Simulation summary

At the r²SCAN+rVV10 level, a neutral Te vacancy (Vac_Te) (site 2 of 3) in W₂V₂S₅Te₃ (P3m1, #156) (36-atom simulation cell, with respect to the elemental phases) (remark: doubtful: it includes the strain energy of another functional's geometry) shows a formation energy E<sub>f</sub> of 1.81 eV.
According to PBEsol+D3(BJ), a neutral As interstitial in InGaAs2 (R3) (32-atom cell, from the pure elements) (remark: doubtful: it includes the strain energy of another functional's geometry) has a formation energy E<sub>f</sub> of 1.80 eV.